DFT-r2SCAN gives CoTi<sub>2</sub>Zr<sub>2</sub> (C2/m) a mean Bader charge (Zr) of 0.68 e, a mean Bader charge (Ti) of 0.32 e and a mean Bader charge (Co) of -1.99 e.
DFT-r2SCAN gives Ni<sub>9</sub>Cr<sub>2</sub>As (P-1) a mean Bader charge (Cr) of 0.78 e, a mean Bader charge (Ni) of -0.14 e and a mean Bader charge (As) of -0.34 e.
DFT-r2SCAN predicts that Zn<sub>2</sub>La<sub>3</sub>Si<sub>3</sub> (Cmcm) has a mean Bader charge (La) of 1.37 e, a mean Bader charge (Zn) of -0.46 e and a mean Bader charge (Si) of -1.06 e.
DFT-r2SCAN predicts that Ni<sub>2</sub>CoTi (P4/mmm) has a mean Bader charge (Ti) of 1.43 e, a mean Bader charge (Co) of -0.40 e and a mean Bader charge (Ni) of -0.51 e.
DFT-r2SCAN predicts that CaIrInSn (C2/m) has a mean Bader charge (Ca) of 1.40 e, a mean Bader charge (Ir) of -1.61 e, a mean Bader charge (In) of 0.08 e and a mean Bader charge (Sn) of 0.14 e.
DFT-r2SCAN gives SrTh(PO4)2 (C2) a mean Bader charge (Sr) of 1.72 e, a mean Bader charge (Th) of 2.93 e, a mean Bader charge (P) of 3.86 e and a mean Bader charge (O) of -1.55 e.
r2SCAN+rVV10 gives AgLaTe<sub>2</sub> (P-42<sub>1</sub>m) a mean Bader charge (Ag) of 0.14 e, a mean Bader charge (La) of 1.74 e and a mean Bader charge (Te) of -0.94 e.
DFT-r2SCAN gives AlPd<sub>6</sub>Sr<sub>2</sub>Si (C2/m) a mean Bader charge (Sr) of 1.44 e, a mean Bader charge (Pd) of -0.88 e, a mean Bader charge (Al) of 1.66 e and a mean Bader charge (Si) of 0.74 e.
DFT-r2SCAN predicts that BeLiSb (P6<sub>3</sub>mc) has a mean Bader charge (Li) of 0.88 e, a mean Bader charge (Be) of 1.34 e and a mean Bader charge (Sb) of -2.22 e.
DFT-r2SCAN gives InCu<sub>3</sub>La<sub>4</sub> (Pmm2) a mean Bader charge (La) of 1.11 e, a mean Bader charge (Cu) of -1.10 e and a mean Bader charge (In) of -1.13 e.
DFT-r2SCAN gives SnAuPdSc (F-43m) a mean Bader charge (Sc) of 1.63 e, a mean Bader charge (Pd) of -0.85 e, a mean Bader charge (Au) of -1.10 e and a mean Bader charge (Sn) of 0.32 e.
DFT-r2SCAN gives Al<sub>2</sub>La<sub>6</sub>CO (Fm-3m) a mean Bader charge (La) of 1.21 e, a mean Bader charge (Al) of -1.86 e, a mean Bader charge (C) of -2.07 e and a mean Bader charge (O) of -1.48 e.
r2SCAN+U+rVV10 gives MnKBrCl<sub>2</sub> (P4/mmm) a mean Bader charge (K) of 0.89 e, a mean Bader charge (Mn) of 1.44 e, a mean Bader charge (Br) of -0.75 e and a mean Bader charge (Cl) of -0.79 e.
DFT-r2SCAN predicts that Ga<sub>3</sub>ZnLa<sub>2</sub> (Fmmm) has a mean Bader charge (La) of 1.48 e, a mean Bader charge (Zn) of -0.53 e and a mean Bader charge (Ga) of -0.81 e.
r2SCAN+rVV10 predicts that CaTl<sub>3</sub>Na<sub>3</sub>Br<sub>8</sub> (R-3m) has a mean Bader charge (Na) of 0.87 e, a mean Bader charge (Tl) of 0.68 e, a mean Bader charge (Ca) of 1.56 e and a mean Bader charge (Br) of -0.78 e.
r2SCAN+rVV10 predicts that C<sub>6</sub>H<sub>8</sub>N<sub>2</sub>S<sub>4</sub> (P2<sub>1</sub>/c) has a mean Bader charge (C) of 0.08 e, a mean Bader charge (H) of 0.08 e, a mean Bader charge (N) of -0.84 e and a mean Bader charge (S) of 0.14 e.
DFT-r2SCAN predicts that In<sub>3</sub>RhBa<sub>3</sub> (C2/m) has a mean Bader charge (Ba) of 1.12 e, a mean Bader charge (Rh) of -1.20 e and a mean Bader charge (In) of -0.72 e.
DFT-r2SCAN gives Zn<sub>3</sub>Rh<sub>2</sub>Ti<sub>2</sub> (C2/m) a mean Bader charge (Ti) of 1.43 e, a mean Bader charge (Rh) of -1.32 e and a mean Bader charge (Zn) of -0.07 e.
DFT-r2SCAN gives Y<sub>8</sub>As<sub>4</sub>PS<sub>3</sub> (R-3m) a mean Bader charge (Y) of 1.80 e, a mean Bader charge (As) of -1.91 e, a mean Bader charge (P) of -2.00 e and a mean Bader charge (S) of -1.60 e.
DFT-r2SCAN predicts that alpha-LiUO2(AsO4) (P-1) has a mean Bader charge (Li) of 0.92 e, a mean Bader charge (U) of 3.09 e, a mean Bader charge (As) of 2.86 e and a mean Bader charge (O) of -1.14 e.
DFT-r2SCAN gives Ti<sub>2</sub>HfC<sub>2</sub> (R-3m) a mean Bader charge (Hf) of 1.93 e, a mean Bader charge (Ti) of 1.13 e and a mean Bader charge (C) of -2.10 e.
r2SCAN+rVV10 predicts that BaH<sub>2</sub>Cl<sub>4</sub> (Fddd) has a mean Bader charge (Ba) of 1.63 e, a mean Bader charge (H) of 0.44 e and a mean Bader charge (Cl) of -0.63 e.
DFT-r2SCAN gives CaSnB2S6 (R-3) a mean Bader charge (Ca) of 1.57 e, a mean Bader charge (Sn) of 1.71 e, a mean Bader charge (B) of 1.80 e and a mean Bader charge (S) of -1.15 e.
DFT-r2SCAN predicts that Co<sub>5</sub>CrAs (P4/mmm) has a mean Bader charge (Cr) of 0.77 e, a mean Bader charge (Co) of -0.06 e and a mean Bader charge (As) of -0.45 e.
DFT-r2SCAN gives Y3Pd3Ga8 (Immm) a mean Bader charge (Y) of 1.68 e, a mean Bader charge (Pd) of -0.84 e and a mean Bader charge (Ga) of -0.31 e.
DFT-r2SCAN predicts that Sr<sub>2</sub>HIO<sub>6</sub> (P1) has a mean Bader charge (Sr) of 1.67 e, a mean Bader charge (H) of 0.61 e, a mean Bader charge (I) of 3.56 e and a mean Bader charge (O) of -1.25 e.
r2SCAN+rVV10 gives NiNF (P-3m1) a mean Bader charge (Ni) of 1.26 e, a mean Bader charge (N) of -0.56 e and a mean Bader charge (F) of -0.71 e.
DFT-r2SCAN predicts that La3Fe2Ru4 (P-1) has a mean Bader charge (La) of 1.20 e, a mean Bader charge (Fe) of 0.00 e and a mean Bader charge (Ru) of -0.90 e.
DFT-r2SCAN predicts that Sc2ZnIn (P4/mmm) has a mean Bader charge (Sc) of 1.38 e, a mean Bader charge (Zn) of -1.43 e and a mean Bader charge (In) of -1.33 e.
r2SCAN+rVV10 predicts that C<sub>10</sub>H<sub>4</sub>F<sub>2</sub>I<sub>2</sub>N<sub>2</sub> (C2/c) has a mean Bader charge (C) of 0.32 e, a mean Bader charge (H) of 0.08 e, a mean Bader charge (N) of -1.32 e, a mean Bader charge (I) of 0.23 e and a mean Bader charge (F) of -0.70 e.
r2SCAN+rVV10 predicts that AuGe<sub>2</sub>S<sub>2</sub> (C2/m) has a mean Bader charge (Au) of -0.37 e, a mean Bader charge (Ge) of 0.91 e and a mean Bader charge (S) of -0.73 e.
DFT-r2SCAN gives UCaSr<sub>2</sub>O<sub>6</sub> (P2<sub>1</sub>/c) a mean Bader charge (Sr) of 1.62 e, a mean Bader charge (Ca) of 1.58 e, a mean Bader charge (U) of 2.92 e and a mean Bader charge (O) of -1.29 e.